formula & space group & case & method & calculated band gap [eV] & observed \\
\hline
In$_3$AlSb$_2$As$_2$ & R3m & biaxial ε$_∥$ = -1.2%, (0001) plane & HSE & 0.0 & - \\
YScHf & I4mm & - & HSE & 0.0 & - \\
LuPO$_4$ & P4/nbm & - & RS-DDH & 7.6 & LuPO4 (I41/amd): band gap 8.27 eV (approximate) \\
enargite-type Cu$_3$PS$_4$ & - & biaxial ε$_∥$ = +0.8%, (001) plane & B3PW91 & 2.6 & - \\
Al$_3$In$_2$As$_5$ & Imm2 & - & r²SCAN & 1.4 & - \\
MgInGa$_4$O$_8$ & F-43m & - & MS-PBEl & 0.0 & - \\
AsBi$_5$ & Cm & - & rVV10 & 0.0 & - \\
SbP$_3$ & R32 & in the AsP$_3$ lattice & MN15-L & 0.0 & - \\
HfSnPt$_2$Se$_8$ & P2/m & ε_[100] = +2.4%, uniaxial & TASK & 0.6 & - \\
Ta$_3$C$_2$ & P4/mbm & - & HSE & 0.0 & - \\
InSbTe$_4$ & C2/m & - & HISS+SOC & 0.0 & - \\
Mo$_3$WO$_{12}$ & Pm & - & HISS & 3.2 & - \\
Sc$_2$MoO$_6$ & I-42m & - & GGA-PBEsol & 3.1 & - \\
BeCdZnS$_3$ & Cm & - & HSE & 3.2 & - \\
Hf$_4$WCr & P4/mmm & - & GGA-PBEsol & 0.0 & - \\
MgZnO2 & I41/amd & - & GW (G₀W₀@r2SCAN) & 4.2 & Mg0.5Zn0.5O (alloy): band gap 4.5 eV (film, metastable solid solution) \\
Si$_5$C$_3$ & R3m & ε_[0001] = -2%, uniaxial & HSE12s & 0.0 & - \\
Hf4AsC2S & P-6m2 & on the lattice of Hf4AuC2S & HSE & 0.0 & - \\
VCo & Pm-3m & in the VRu lattice & GGA-PBEsol & 0.0 & - \\
ScAl2CNO & R-3m & - & r²SCAN & 0.4 & - \\
LaTlOSe$_2$ & Aem2 & - & optB86b-vdW & 0.5 & - \\
Ti$_2$S & P6$_3$/mmc & in the Ti$_2$Se lattice & mBEEF & 0.0 & unstrained Ti2S (Pnnm): band gap 0 eV (metallic, no gap) \\
Cs2AuScH6 (cesium gold scandium hydride) & Cm & - & DD-RSH-CAM & 4.7 & - \\
CeAu2Si2 (cerium gold silicide) & I4/mmm & - & HSE & 0.0 & band gap 0 eV (a metal, no gap) \\